Simulation summary

Calculations on TaNiB2 (Pnma) (r2SCAN structure, axes b < a < c) with HSE06 yield a ρ₀λ product along a (constant mean free path approximation) of 14.8 ×10⁻¹⁶ Ω m², a ρ₀λ product along b (constant mean free path approximation) of 20.2 ×10⁻¹⁶ Ω m², a product of bulk resistivity and electron mean free path for current along c, with constant mean free path of 46.6 ×10⁻¹⁶ Ω m² and a ρ0λ from the directionally averaged conductivity in the constant-mean-free-path approximation of 21.6 ×10⁻¹⁶ Ω m².
Calculations on intermetallic Zr2Ni2In (No. 127) (r2SCAN-relaxed structure) with PBEsol yield a ρ₀λ product along a (constant mean free path approximation) of 27.1 ×10⁻¹⁶ Ω m², a product of bulk resistivity and electron mean free path for current along c, with constant mean free path of 8.27 ×10⁻¹⁶ Ω m² and a ρ0λ from the directionally averaged conductivity in the constant-mean-free-path approximation of 15.4 ×10⁻¹⁶ Ω m².
With PBEsol, we obtain for Zr3O (zirconium oxide) (No. 167) (r2SCAN-relaxed structure) a ρ₀λ product along a (constant mean free path approximation) of 47.1 ×10⁻¹⁶ Ω m², a product of bulk resistivity and electron mean free path for current along c, with constant mean free path of 20.1 ×10⁻¹⁶ Ω m² and a ρ0λ from the directionally averaged conductivity in the constant-mean-free-path approximation of 32.5 ×10⁻¹⁶ Ω m².
Calculations on marcasite-type CuSe2 (relaxed using the r2SCAN functional, c the shortest axis and b the longest) with r2SCAN yield a ρ₀λ product along a (constant mean free path approximation) of 11.2 ×10⁻¹⁶ Ω m², a ρ₀λ product along b (constant mean free path approximation) of 15.9 ×10⁻¹⁶ Ω m², a product of bulk resistivity and electron mean free path for current along c, with constant mean free path of 14.4 ×10⁻¹⁶ Ω m² and a ρ0λ from the directionally averaged conductivity in the constant-mean-free-path approximation of 13.6 ×10⁻¹⁶ Ω m².